Ti3RuS6 [R-3] / r2SCAN+rVV10 / ρ<sub>calc</sub>: 4.31 g/cc / cohesive energy: 5.41 eV/atom / density of states at the Fermi level: 0.508 per eV per atom
Ti3Mn3GeSi2 [Pnma] / r²SCAN / ρ<sub>calc</sub>: 5.58 g/cc / signed distance to the hull of all other phases (positive above): 27 meV per atom / cohesive energy: 4.73 eV/atom / density of states at the Fermi level: 0.22 per eV per atom
Mn3CoP3 [P21/m] / r2SCAN+rVV10 / ρ<sub>calc</sub>: 5.87 g/cc / signed distance to the hull of all other phases (positive above): 39 meV per atom / cohesive energy: 4.30 eV/atom / density of states at the Fermi level: 0.43 per eV per atom
Sr3Au2O4 [P21/c] / r²SCAN / ρ<sub>calc</sub>: 7.28 g/cc / signed distance to the hull of all other phases (positive above): 45 meV per atom / cohesive energy: 4.68 eV/atom
Ni<sub>2</sub>Sc<sub>2</sub>Te<sub>5</sub> [R-3m, no. 166] / r2SCAN+rVV10 / ρ<sub>calc</sub>: 6.23 g/cc / signed distance to the hull of all other phases (positive above): 51 meV per atom / cohesive energy: 4.26 eV/atom / density of states at the Fermi level: 0.31 per eV per atom
LuYCo<sub>2</sub>C<sub>2</sub> [P-4m2, no. 115] / r²SCAN / ρ<sub>calc</sub>: 7.61 g/cc / signed distance to the hull of all other phases (positive above): 2 meV per atom / cohesive energy: 5.90 eV/atom / density of states at the Fermi level: 0.50 per eV per atom
Bi<sub>2</sub>Ni<sub>2</sub>O<sub>5</sub> [P-1, no. 2] / r2SCAN+U+rVV10 / ρ<sub>calc</sub>: 7.98 g/cc / signed distance to the hull of all other phases (positive above): 115 meV per atom
MnCr<sub>2</sub>VTe<sub>6</sub> [R-3, no. 148] / SCAN / ρ<sub>calc</sub>: 6.33 g/cc / density of states at the Fermi level: 0.34 per eV per atom
CuAlS2 [P-4m2] / r²SCAN / ρ<sub>calc</sub>: 3.50 g/cc / cohesive energy: 4.31 eV/atom; vs expt.: CuAlS2 (chalcopyrite, I-42d): density 3.47 g/cm³
TlAg<sub>2</sub>AsS<sub>4</sub> [I-42m, no. 121] / r²SCAN / ρ<sub>calc</sub>: 5.44 g/cc / signed distance to the hull of all other phases (positive above): -3 meV per atom / cohesive energy: 3.05 eV/atom
GaAlO<sub>3</sub> [Pna2<sub>1</sub>, no. 33] / r²SCAN / ρ<sub>calc</sub>: 5.00 g/cc / signed distance to the hull of all other phases (positive above): 27 meV per atom / cohesive energy: 5.66 eV/atom
SrBiCoSbO<sub>6</sub> [P2<sub>1</sub>, no. 4] / r2SCAN+U / ρ<sub>calc</sub>: 7.38 g/cc / signed distance to the hull of all other phases (positive above): 22 meV per atom
Ba<sub>2</sub>CuCoN<sub>2</sub> [P2/c, no. 13] / r²SCAN / ρ<sub>calc</sub>: 5.71 g/cc / signed distance to the hull of all other phases (positive above): 5 meV per atom / cohesive energy: 4.23 eV/atom
ScSiCN [P6<sub>3</sub>mc, no. 186] / r²SCAN / ρ<sub>calc</sub>: 3.68 g/cc / signed distance to the hull of all other phases (positive above): 175 meV per atom / cohesive energy: 6.34 eV/atom
MoPNSe<sub>3</sub> [Amm2, no. 38] / r2SCAN+rVV10 / ρ<sub>calc</sub>: 4.84 g/cc / signed distance to the hull of all other phases (positive above): 109 meV per atom / cohesive energy: 4.14 eV/atom
Mn<sub>2</sub>Si [F-43m, no. 216] / r²SCAN / ρ<sub>calc</sub>: 5.04 g/cc / signed distance to the hull of all other phases (positive above): 297 meV per atom / cohesive energy: 3.75 eV/atom / density of states at the Fermi level: 0.56 per eV per atom; vs expt.: Mn2Si (phase not stated): density 6.2 g/cm³ (288 K)
Bi<sub>2</sub>GeSe<sub>5</sub> [P2<sub>1</sub>/c, no. 14] / r2SCAN+rVV10 / ρ<sub>calc</sub>: 6.13 g/cc / signed distance to the hull of all other phases (positive above): 90 meV per atom / cohesive energy: 3.13 eV/atom
Cu<sub>2</sub>FeAlSe<sub>4</sub> [I-42m, no. 121] / r²SCAN / ρ<sub>calc</sub>: 5.09 g/cc / signed distance to the hull of all other phases (positive above): 37 meV per atom / cohesive energy: 3.81 eV/atom
MoH<sub>2</sub>F<sub>8</sub> [P1, no. 1] / r²SCAN / ρ<sub>calc</sub>: 2.76 g/cc / signed distance to the hull of all other phases (positive above): 39 meV per atom / cohesive energy: 3.85 eV/atom
V<sub>4</sub>Mn<sub>2</sub>C<sub>5</sub> [C2/m, no. 12] / r²SCAN / ρ<sub>calc</sub>: 5.86 g/cc / signed distance to the hull of all other phases (positive above): 69 meV per atom / cohesive energy: 6.14 eV/atom / density of states at the Fermi level: 0.32 per eV per atom
CuMoS2 [P1] / r2SCAN+rVV10 / ρ<sub>calc</sub>: 5.88 g/cc / signed distance to the hull of all other phases (positive above): 158 meV per atom / cohesive energy: 4.66 eV/atom
Cs<sub>2</sub>BiH [I4mm, no. 107] / r²SCAN / ρ<sub>calc</sub>: 3.91 g/cc / signed distance to the hull of all other phases (positive above): 10 meV per atom / cohesive energy: 1.88 eV/atom
Co<sub>2</sub>GaB [Cmcm, no. 63] / r²SCAN / ρ<sub>calc</sub>: 8.13 g/cc / signed distance to the hull of all other phases (positive above): 155 meV per atom / cohesive energy: 4.70 eV/atom / density of states at the Fermi level: 0.52 per eV per atom
Cu<sub>5</sub>AlSi [C2/m, no. 12] / r²SCAN / ρ<sub>calc</sub>: 7.23 g/cc / cohesive energy: 4.06 eV/atom / density of states at the Fermi level: 0.267 per eV per atom